Simulation summary

At the r²SCAN level, rhombohedral In3Al2As3P2 (R3m) shows an electron effective mass m* of 0.09 m_0.
According to BEEF-vdW, orthorhombic CsCuClI (Cmcm) has an electron effective mass m* of 0.32 m_0.